In atom inserted into amorphous TiB2, relaxed from the largest voids, site-averaged; r2SCAN (remark: a learned potential made the glass); Bader charge of In at its equilibrium site: 0.49 e; Bader volume of In at rest: 16.5 Å^3; magnetic moment of In at rest (not at a saddle point): 0 μ_B; first-neighbour distance of the In atom at its local energy minimum: 2.33 Å
Pca2₁ ZrO2 with Ba on 6.25% and W on 6.25% of the cation sites, at zero stress, one Zr28Ba2W2O64 SQS realization, spatially uniform switching, roles of polar and spacer layers exchanged; r2SCAN (remark: not checked against measurements); activation barrier for ferroelectric switching: 9.7 meV per formula unit; energy difference between the reversed and initial states at fixed dopant positions: -6.0 meV per formula unit; P_sp (half the switching charge along c): 43.3 μC cm⁻²
reaction of GeH2F2 with HF to form GeHF3 and H2 in the gas phase; ωB97M-V//ωB97X-D3(BJ); reaction enthalpy ΔH_r (298 K): -58.2 kJ mol⁻¹; ΔG_r at 1 bar and 100 °C: -48.6 kJ mol⁻¹; ΔG_r at 1 bar and 200 °C: -46.4 kJ mol⁻¹; ΔG_r at 1 bar and 300 °C: -44.4 kJ mol⁻¹; ΔG_r at 1 bar and 400 °C: -42.5 kJ mol⁻¹
amorphous Ga-Zn-O with Ga:Zn = 1:5, O atom (bonded to 4 Zn; to 5 Zn without the defect; 3.06 Å from the defect) at interstitial H (charge -1; as a hydroxyl; nearest metals Zn at 2.5 Å, Zn at 2.6 Å, Zn at 2.7 Å, Zn at 2.8 Å and Zn at 2.9 Å); r2SCAN (remark: such values missed their lab check; a learned potential made the glass; metals trap two of the electrons, and in HSE06 such forms are almost never as stable as charge +1; includes a lasting rearrangement of the glass); C_Q(¹⁷O): -2.20 MHz; asymmetry η_Q of the quadrupole coupling tensor: 0.37
MgO, Ga–Ga defect pair (Ga_{Mg}–Ga_{Mg}), charge +1, spin 1/2, about C2v symmetry, nucleus: Ga with 6 O at 2.07 to 2.27 Å, part of the defect and with the most spin; r²SCAN on HSE06 geometries (remark: this charge is never the stable one); ⁶⁹Ga quadrupolar coupling constant C_Q: -0.97 MHz; Voronoi atomic spin population ρ: 0.362 electrons
HfO2 (space group Pca21, no. 29), Sc–Ta defect pair (Sc_{Hf}–Ta_{Hf}), most favourable atomic arrangement for each defect charge; HSE06 (remark: not checked against measurements); charge-state +1 relaxation volume, Fermi level pinned to the valence band edge: -2.5 Å^3; Ω_rel for q = +1 with E_F at the conduction-band minimum: -1.0 Å^3
4H-SiC, Ti–O defect pair (Ti_{Si}–O_{i}), 4H polytype, charge -1, spin 1/2, on the quasi-cubic site of Si, about Cs symmetry, nucleus: Ti with 1 O at 1.95 Å and 4 C at 2.03 to 2.08 Å, part of the defect and with the most spin; HSE06 (remark: not checked against measurements; this charge is never the stable one; sensitive to the k-mesh); e²qQ/h of ⁴⁷Ti: 39.7 MHz; asymmetry of the EFG tensor: 0.24
amorphous In-Zn-O with In:Zn = 2:1, Zn atom (bonded to 4 O at 1.92 to 2.07 Å), pristine structure from quench run 8; HSE06 on r²SCAN geometries (remark: such values missed their lab check; a learned potential made the glass); zinc-67 quadrupolar coupling C_Q: 18.3 MHz
HfSiO4 (space group I41/amd, no. 141), Ti–Y defect pair (Ti_{Hf}–Y_{Hf}), charge 0, spin 1/2, about C1 symmetry, nucleus: O with 1 Si at 1.67 Å, 1 Ti at 2.04 Å and 1 Hf at 2.69 Å, 2.21 Å from the atom with the most spin; HSE06; ¹⁷O A-tensor eigenvalue of smallest magnitude: 3.08 MHz; intermediate-magnitude principal value of the ¹⁷O hyperfine tensor: 3.68 MHz; ¹⁷O principal hyperfine coupling constant (largest in magnitude): -204 MHz; core contribution to the ¹⁷O Fermi contact term: 58.9 MHz
Ge, Mn interstitial, at the measured lattice, charge +2, spin 5/2, about Td symmetry, nucleus: Ge with 4 Ge at 2.44 to 2.45 Å, 4.71 Å from the atom with the most spin, mean of 12 alike; r²SCAN on HSE06 geometries (remark: the isotropic part lacks core polarization); a_iso(⁷³Ge): -0.83 MHz; ⁷³Ge axial hyperfine parameter b (defined by A∥ = a + 2b): -0.08 MHz
amorphous In-Ga oxide (In:Ga = 1:2), O atom (bonded to 1 In and 2 Ga; 2.81 Å from the defect) at an O vacancy with one H 2.3 Å away (charge -1; as H on metal; the missing O was bonded to 1 In and 3 Ga; the metals nearest to the vacant site are Ga at 1.6 Å, Ga at 1.7 Å, Ga at 2.3 Å, In at 2.7 Å and Ga at 3.3 Å); HSE06 on r²SCAN geometries (remark: such values missed their lab check; a learned potential made the glass; metals trap two of the electrons, and in HSE06 such forms are almost never as stable as charge +1); C_Q(¹⁷O): 5.83 MHz
amorphous In-Ga-Zn oxide (In:Ga:Zn = 1:2:1), O atom (bonded to 3 In and 1 Zn; 2.81 Å from the defect) at an O vacancy holding two H (charge 0; as two H on metals; the missing O was bonded to 2 Ga and 1 Zn; nearest metals Zn at 1.7 Å, Ga at 1.9 Å, Ga at 2.1 Å, Ga at 3.1 Å and Zn at 3.3 Å); HSE06 on r²SCAN geometries (remark: such values missed their lab check; a learned potential made the glass); C_Q(¹⁷O): 2.58 MHz